Computed values

[hybrid DFT (HSE06)] Ba₄Y₃LuO₁₀ (Cm, no. 8), under biaxial strain of -3% in the (010) plane, other dimensions fixed: calculated direct gap E_g,dir = 4.133 eV
[hybrid DFT (HSE06)] Mg7Se2Te5 (R3m), +1.8% shear strain between [11-20] and [0001]: calculated direct gap E_g,dir = 2.692 eV, E(ε) − E(0) = 0.392 meV/atom, shearing stress = 0.222 GPa
[optB88-vdW] Ca₂SnTe₃ (P3̄m1, no. 164): calculated direct gap E_g,dir = 1.456 eV
[DD-RSH-CAM] HgHfF₆ (R3̄, no. 148): calculated direct gap E_g,dir = 10.65 eV
[DFT-PBEsol] Al4GeO8 (C2/m), -1% uniaxial strain along [100]: calculated direct gap E_g,dir = 3.961 eV
[sX-LDA] ordered Ge₀.₂₅Si₀.₇₅ (P4̄m2, no. 115), biaxially strained by -0.75% in the (001) plane: calculated direct gap E_g,dir = 0.911 eV
[SCAN0] H₄NF (P4̄3m, no. 215): calculated direct gap E_g,dir = 10.20 eV
[HSE12] Lu2Se3 (R-3c): calculated direct gap E_g,dir = 3.541 eV
[PBEsol+D3(BJ)] Li₂TlI₃ (P4̄m2, no. 115), at 4 GPa: calculated direct gap E_g,dir = 3.236 eV
[hybrid DFT (HSE06)] KNaMg₂As₂ (P4mm, no. 99): calculated direct gap E_g,dir = 1.646 eV, G_Hill = 16.22 GPa, aggregate Young's modulus Y (VRH) = 41.34 GPa, elastic tensor component C11 = 76.04 GPa, elastic tensor component C12 = 7.58 GPa, elastic tensor component C13 = 19.01 GPa
[HISS] thortveitite-type Ca2As2O7 (C2/m): calculated direct gap E_g,dir = 6.793 eV
[hybrid DFT (HSE06)] Ga₄Al₂PSb₅ (P3m1, no. 156): calculated direct gap E_g,dir = 0.249 eV
[CAM-B3LYP] CaTlSbBr₂Cl₄ (C2, no. 5): calculated direct gap E_g,dir = 6.523 eV
[DFT (r2SCAN)] CsLiS (R3̄m, no. 166): calculated direct gap E_g,dir = 1.728 eV
[hybrid DFT (HSE06)] MgTiF6 (Fm-3m): calculated direct gap E_g,dir = 6.936 eV
[RS-DDH] CsLaSe₂ (P3̄m1, no. 164), same cell size and shape as CsYSe₂: calculated direct gap E_g,dir = 3.268 eV
[hybrid DFT (HSE06)] barium titanium sulfide (C2/m, no. 12), same cell size and shape as BaHfS₃: calculated direct gap E_g,dir = 0.922 eV; vs observed: unstrained BaTiS3 (hexagonal, P63cm): band gap = 0.3 eV (approximate value)
[r2SCANh] LiZnAsO₄ (I4̄, no. 82): calculated direct gap E_g,dir = 5.053 eV
[B1WC] PbMg₂ZnSe₄ (Pm, no. 6), same cell size and shape as PbCd₂ZnSe₄: calculated direct gap E_g,dir = 2.361 eV
[HSE06+D3] GaSeCl (P2₁/m, no. 11), same cell size and shape as GaSCl: calculated direct gap E_g,dir = 3.580 eV
[hybrid DFT (HSE06)] InGa₃P₃Sb (R3m, no. 160), biaxially strained by -0.5% in the (0001) plane: calculated direct gap E_g,dir = 0.399 eV, E(ε) − E(0) = 0.595 meV/atom, mean in-plane stress (negative in compression) = -0.805 GPa
[HSE06+D3(BJ)] HgGaF4 (P-1): calculated direct gap E_g,dir = 3.607 eV, G_Hill = 20.43 GPa, aggregate Young's modulus Y (VRH) = 52.21 GPa, isotropic Poisson ratio (VRH) = 0.278
[hybrid DFT (HSE06)] Mg₂CdZnTe₄ (P4̄2m, no. 111): calculated direct gap E_g,dir = 2.396 eV
[hybrid DFT (HSE06)] MgTlBiCl6 (P312), -2.4% biaxial strain in the (11-20) plane: calculated direct gap E_g,dir = 4.528 eV, E(ε) − E(0) = 2.396 meV/atom, mean in-plane stress (negative in compression) = -0.501 GPa
[evGW@r2SCAN] Mg₂GeSiAs₄ (I4̄, no. 82): calculated direct gap E_g,dir = 1.987 eV
[mTASK] Cs₄ZnP₂ (R3̄m, no. 166), biaxially strained by -1.6% in the (0001) plane: calculated direct gap E_g,dir = 3.544 eV
[HSE06+D3(BJ)] AsF₄ (P1, no. 1), at 1.5 GPa: calculated direct gap E_g,dir = 7.146 eV
[DFT (LDA)] SnGe2Si5 (Pmm2): calculated direct gap E_g,dir = 0.270 eV
[revPBE0] NbRuBi (F4̄3m, no. 216): calculated direct gap E_g,dir = 2.874 eV
[hybrid DFT (HSE06)] CdMg3S2Te2 (Pm), -0.75% biaxial strain in the (001) plane: calculated direct gap E_g,dir = 1.839 eV
[WC] ZrRu₂Si (Fm3̄m, no. 225): calculated direct gap E_g,dir = 0.322 eV
[DD-RSH-CAM] BaCdOPo (P63mc), +1.5% biaxial strain in the (10-10) plane (remark: doubtful: the k-mesh, or the interpolation on it, may be too coarse): calculated direct gap E_g,dir = 1.401 eV